Calculated properties

formula	symmetry	theory	remark	energy of mixing from Ti5Ni3 and Ti5Cu3 in the Im-3m structure [meV/atom]
Ti5Cu2Ni	I4/mmm	mBEEF	doubtful: the cell and its end members may not have kept one structure	4.873
Ti<sub>5</sub>CuNi<sub>2</sub>	I4/mmm	DFT-LDA	doubtful: the cell and its end members may not have kept one structure	7.704